First-principles data

Compound, Symmetry, Case, experiment, Functional, Result
hexagonal vanadium diboride, -, "P substitutional on B, 1/16 substitution", -, DFT (PBEsol), density of states within about 0.4 eV of the Fermi level 0.460 states/eV per atom
AlCl3 (aluminum trichloride), C2/m, "nanosheet, 3-layer", -, r2SCAN+D4, mean electron effective mass 1.12 electron masses
zincite (zinc(II) oxide), -, "(10-10) surface, d_slab = 5.6 Å", "bulk ZnO (wurtzite, P63mc): band gap 3.37 eV (bulk)", DFT-LDA, calculated band gap 1.53 eV
TiPd2Zn, P4/mmm, -, -, MACE-MPA-0 (machine-learned potential), elastic constant C11 148.1 GPa; elastic constant C12 156.5 GPa; elastic constant C13 106.8 GPa; elastic constant C33 215.3 GPa; elastic constant C44 56.25 GPa